DFT results

regular hafnium–oxygen bond near the interface of HfO<sub>2</sub> on silicon(001), 1.7 Å into the amorphous HfO2 from interface 1, the upper (001) face of Si against HfO2, total charge 0, reaction: Hf-O + NH3 → Hf-NH2 + H-O; HSE06 (remark: one path at one site in one model; the bonds that change differ from those named; not checked against measurements); initial-state energy, E<sub>IS</sub>, with the lone neutral site and NH<sub>3</sub> in the gas phase as the energy zero 1.16 eV; E<sub>TS</sub> relative to neutral site + NH<sub>3</sub>(g) 2.67 eV; final-state energy, E<sub>FS</sub>, with the bare neutral site and NH<sub>3</sub> in the gas phase as the energy zero 2.24 eV